α-cristobalite SiO2(101) with 4.9 single silanols per nm², etch step (*O)2(*S)SiF + HF(g) + HF(g) → (*O)(*S)SiF2 + *OH + HF(g) (HF breaking the Si-O back bond, with a second HF as the proton's relay; S in place of one of the site's O neighbours), 1.63 nm² cell; RPBE//r²SCAN+rVV10 (remark: not checked against measurements; a better way to the gas may need less); desorption energy (E_des) of the gas-phase product 0.33 eV